According to WC, BaHBrCl [Pm] ((001) biaxial strain, ε = +1%) has an energy relative to the unstrained cell of 0.776 meV/atom and a mean in-plane stress, positive in tension of 0.412 GPa.

According to r²SCAN, Th₂NAsO [P3m1] ((0001) biaxial strain, ε = +0.5%) has an energy relative to the unstrained cell of 0.749 meV/atom and a mean in-plane stress, positive in tension of 1.182 GPa.

At the PET-OMAD-S (machine-learned potential) level, AlY₂Si₂ [Immm] ((001) biaxial strain, ε = -0.5%) shows an energy relative to the unstrained cell of 0.561 meV/atom and a mean in-plane stress, positive in tension of -0.911 GPa.

At the r²SCAN level, alpha-V₂O₅ (+3% uniaxial strain parallel to [010]) shows an energy relative to the unstrained cell of 4.068 meV/atom and a uniaxial stress, positive in tension of 3.485 GPa.

At the PBEsol level, In₂CuAgTe₄ [I-42m] ((001)-plane biaxial strain: +2%, cell clamped out of plane) shows an energy relative to the unstrained cell of 7.637 meV/atom and a mean in-plane stress, positive in tension of 1.869 GPa.

At the r2SCAN+rVV10 level, SnScSbTe₄ [R3m] (-2% uniaxial strain parallel to [0001]) shows an energy relative to the unstrained cell of 1.764 meV/atom and a uniaxial stress, positive in tension of -0.921 GPa.

At the r²SCAN level, orthorhombic SnCd₂O₄ (+1.5% uniaxial strain parallel to [001]) shows an energy relative to the unstrained cell of 1.864 meV/atom and a uniaxial stress, positive in tension of 3.106 GPa.

At the PET-OMat-S (machine-learned potential) level, Al₆GaBN₈ [P-4m2] ((001)-plane biaxial strain: +2%, cell clamped out of plane) shows an energy relative to the unstrained cell of 11.05 meV/atom and a mean in-plane stress, positive in tension of 8.376 GPa.

At the MEAM (force field) level, MnFe2 [Cmcm] (+1.2% biaxial strain in the (100) plane) shows an energy relative to the unstrained cell of 2.069 meV/atom and a mean in-plane stress, positive in tension of 2.325 GPa.

According to OFR2, gamma-Si3N4 [Fd-3m] (+5.4% shear strain between [001] and [110]) has an energy relative to the unstrained cell of 25.33 meV/atom and a shear stress of 18.00 GPa.

At the Stillinger-Weber (force field) level, Hg3Zn5S5Se3 [P3m1] (-2.4% biaxial strain in the (0001) plane) shows an energy relative to the unstrained cell of 9.062 meV/atom and a mean in-plane stress, positive in tension of -2.597 GPa.

According to GFN1-xTB (tight binding), beta-Sn [I4₁/amd] (+3% uniaxial strain parallel to [110]) has an energy relative to the unstrained cell of 4.845 meV/atom and a uniaxial stress, positive in tension of 2.221 GPa.

At the r²SCAN level, HfO2 [P42/nmc] (-1% uniaxial strain along [110]) shows an energy relative to the unstrained cell of 1.607 meV/atom and a uniaxial stress, positive in tension of -4.637 GPa.

According to WC, ordered Mg₀.₂₅Hg₀.₂₅Zn₀.₅Se [P-4m2] ((001)-plane biaxial strain: -4.5%, cell clamped out of plane) has an energy relative to the unstrained cell of 44.67 meV/atom and a mean in-plane stress, positive in tension of -7.037 GPa.

According to HSE06, RbKZnSn [P21/m] (+3.6% biaxial strain in the (001) plane, other dimensions held) has an energy relative to the unstrained cell of 7.995 meV/atom and a mean in-plane stress, positive in tension of 0.852 GPa.

According to PBEsol, ordered MgSe₀.₁₂₅S₀.₁₂₅Te₀.₇₅ [Pm] (+1% uniaxial strain parallel to [010]) has an energy relative to the unstrained cell of 0.322 meV/atom and a uniaxial stress, positive in tension of 0.333 GPa.

At the PBEsol level, AgF₂H [P6₃/mmc] (+1.5% [1-100]/[0001] shear strain) shows an energy relative to the unstrained cell of 0.035 meV/atom and a shear stress of 0.055 GPa.

According to PET-OMat-S (machine-learned potential), C49 HfSi₂ ((010)-plane biaxial strain: +1.5%, cell clamped out of plane) has an energy relative to the unstrained cell of 7.464 meV/atom and a mean in-plane stress, positive in tension of 4.682 GPa.

At the N12 level, antiperovskite SnSr₃O [Pm-3m] ((001)-plane biaxial strain: +2.4%, cell clamped out of plane) shows an energy relative to the unstrained cell of 9.193 meV/atom and a mean in-plane stress, positive in tension of 2.396 GPa.

At the SevenNet-0 (machine-learned potential) level, C15 Co₂Nb (+3% uniaxial strain parallel to [111]) shows an energy relative to the unstrained cell of 5.513 meV/atom and a uniaxial stress, positive in tension of 4.585 GPa.

According to r²SCAN, TiGeO4 [I-4m2] (+2% biaxial strain in the (001) plane, other dimensions held) has an energy relative to the unstrained cell of 11.68 meV/atom and a mean in-plane stress, positive in tension of 8.575 GPa.

At the PET-OMAD-S (machine-learned potential) level, Sc2InGaN4 [R3m] (+2.4% uniaxial strain along [0001], other dimensions held) shows an energy relative to the unstrained cell of 7.191 meV/atom and a uniaxial stress, positive in tension of 8.698 GPa.

According to MACE-MPA-0 (machine-learned potential), ordered Cs₀.₅K₀.₂₅Rb₀.₂₅AuSe [Imm2] (+2% uniaxial strain parallel to [100]) (remark: doubtful: it relaxed to a cell whose proportions differ from the given one's by over 8%) has an energy relative to the unstrained cell of 1.526 meV/atom and a uniaxial stress, positive in tension of 0.618 GPa.

According to r²SCAN, 2H-SiC [P6₃mc] (-1.6% uniaxial strain parallel to [1-100]) has an energy relative to the unstrained cell of 4.327 meV/atom and a uniaxial stress, positive in tension of -8.348 GPa.

At the r²SCAN level, Ba4PbO5 [I4] (+3% biaxial strain in the (001) plane, other dimensions held) shows an energy relative to the unstrained cell of 17.57 meV/atom and a mean in-plane stress, positive in tension of 4.204 GPa.

At the rVV10 level, Bi₄SOSe₂Cl₄ [Cm] (+4.5% uniaxial strain parallel to [001]) shows an energy relative to the unstrained cell of 1.868 meV/atom and a uniaxial stress, positive in tension of 0.595 GPa.

According to mBEEF, B₂NP [P-4m2] ((110) biaxial strain, ε = +3%) has an energy relative to the unstrained cell of 25.27 meV/atom and a mean in-plane stress, positive in tension of 15.62 GPa.

At the MS1 level, zinc-blende HgSe [F-43m] ((111) biaxial strain, ε = -3%) shows an energy relative to the unstrained cell of 14.19 meV/atom and a mean in-plane stress, positive in tension of -2.518 GPa.

At the LDA level, SnCdPAs [I2₁2₁2₁] ((100) biaxial strain, ε = +2%) shows an energy relative to the unstrained cell of 4.602 meV/atom and a mean in-plane stress, positive in tension of 1.432 GPa.

At the MEAM (force field) level, B2 CoTi [Pm-3m] ((110) biaxial strain, ε = +1%) shows an energy relative to the unstrained cell of 2.803 meV/atom and a mean in-plane stress, positive in tension of 3.525 GPa.

According to PBEsol, cubic CeO₂ ((110)-plane biaxial strain: -4.5%, cell clamped out of plane) has an energy relative to the unstrained cell of 82.10 meV/atom and a mean in-plane stress, positive in tension of -24.84 GPa.

At the PBEsol level, ordered In₀.₇₅Al₀.₂₅Sb₀.₇₅As₀.₂₅ [Cm] (uniaxial ε_[100] = -1.5%, ε_⊥ = 0) shows an energy relative to the unstrained cell of 1.873 meV/atom and a uniaxial stress, positive in tension of -1.288 GPa.